DFT results

Q: What does r2SCAN+rVV10 give for K3NpSb3Se8 (R-3m)?
A: The K 3p orbital occupancy per atom is 6.0, the occupied K 3p band center relative to the valence band maximum is -13.96 eV, the Np 6d orbital occupancy per atom is 2.3, the Np 5f orbital occupancy per atom is 3.9, the occupied Np 5f band center relative to the valence band maximum is -0.99 eV and the Sb 5s orbital occupancy per atom is 2.0.

Q: What does r2SCAN give for Sc5Ni2Bi (I4/mcm)?
A: The Sc 3d orbital occupancy per atom is 1.9, the band center ε_3d − E_F of occupied Sc states is -1.57 eV, the Ni 3d orbital occupancy per atom is 8.8, the band center ε_3d − E_F of occupied Ni states is -2.12 eV, the Bi 6s orbital occupancy per atom is 1.7 and the band center ε_6s − E_F of occupied Bi states is -11.62 eV.